Calculated properties

- CaIrO3-type Fe$_{2}$O$_{3}$: PBEsol+DMFT at 600 K with no U on the anions, paramagnetic, at long wavelengths long-wave refractive index by DMFT 2.01 [expt.: Fe2O3 (trigonal, R-3c): refractive index = 3.042 (293 K)]
- sarcopside-type Ni$_{3}$(PO$_{4}$)$_{2}$: r2SCAN+DMFT at 600 K with no U on the anions, paramagnetic, at long wavelengths long-wave refractive index by DMFT 1.72